## ordered Hf0.5Ti0.5SSe (Pm, monoclinic)
r²SCAN+D3(BJ) results
length of lattice vector a: 5.948 Å
length of lattice vector b: 3.584 Å
cell parameter along the c axis: 6.204 Å

## Cd3CaSi (P4/nmm, tetragonal)
DFT-PBEsol results
electronic DOS in a window of about ±0.4 eV centered on the Fermi energy: 0.367 states/eV per atom

## SnGeBi3SbSe8, sheet
DFT-r2SCAN results
remark: doubtful: it includes the strain energy of another functional's geometry
enthalpy of mixing from the two-dimensional end members SnGeBi4Se8 and SnGeSb4Se8 of the same structure type: -0.912 meV atom⁻¹

## Hf4ZrC5 (R-3m), neutral C vacancy (site 3 of 3), 30-atom cell
DFT-PBEsol results
average outward movement of the atoms coordinating the defect site: 0.100 Å
maximum atomic displacement in the host lattice: 0.101 Å

## FeTiB2 (Pmn21, orthorhombic), (110) slab, 8.0-Å-thick slab
DFT-r2SCAN results
remark: not the ground state
net magnetization: 0.47 μ_B/atom

## cesium triiodide (CsI3) (Pnma, orthorhombic), Te replacing I (Te_I) (4-fold site), 1/24 substitution
DFT-PBEsol results
remark: doubtful: the result may have an error that comes from the set-up or the analysis
⟨d_NN⟩ (dopant site, 2-fold coordination): 2.930 Å

## NiCo3Si4 (P21, monoclinic), (100) slab, 8.9-Å-thick slab
DFT-PBEsol results
calculated bandgap energy: 0.00 eV

## WMoSe3Te (Pmc21), sheet, 1 layer
PET-MAD-S 1.6+D3(BJ) (machine-learned potential) results
E_f: -0.46 eV per atom